Computed values

Q: What does GGA-PBEsol give for the (100) face of Hf1 N2 Zr1 in Pmmn (6.3 Å film)?
A: The surface formation energy is 2.78 J/m².

Task: estimate the r²SCAN result for a substitutional phosphorus impurity at the carbon site (PC) (site 2 of 6) in C2 Si1 Ti1 in P3m1 (1 in 24).
Answer: net spin magnetic moment per cell 1 μB and maximum atom-resolved spin moment 0.115 μB

Task: estimate the HSE06@PBE result for the (010) face of Ba1 S1 Se1 in Cc (9.9 Å film).
Answer: theoretical minimum vertical band gap 2.250 eV

Q: What does PET-OMat-S (machine-learned potential) give for Ge1 Pt8 Si3 in I4/mmm?
A: The single-crystal elastic constant C44 is 53.08 GPa, the highest Γ-point phonon frequency of the simulation cell is 392.9 cm⁻¹ and the E_mix (ref. Pt2Si and Pt2Ge, both I4/mmm) is 4.866 meV atom⁻¹.

Task: estimate the PW91 result for the (100) face of orthorhombic SrZrO3 in Pnma (11.6 Å film).
Answer: IP 5.59 eV

Task: estimate the GGA-PBEsol result for the (11-20) surface of CuGaOS in P3m1 (3.5 Å film).
Answer: surface formation energy 0.04 J/m²

Task: estimate the GGA-PBE result for a (010)-oriented film of In1 N3 Sc1 Y1 (about 7 Å thick (on the ordered crystal's own axes), with Ga for the outermost Y).
Answer: mean nearest-neighbor separation 2.207 angstrom, geometric thickness (center to center of the outermost atoms) 4.660 angstrom and first-neighbor distance from a substitutional site to the film's host atoms 2.100 angstrom

Q: What does GGA-PBEsol give for a (001)-oriented film of Ge2 Mo1 (about 8 Å thick, with As for the outermost Ge) (remark: doubtful)?
A: The electronic density of states near the Fermi level (within about 0.2 eV) is 0.709 states/eV per atom.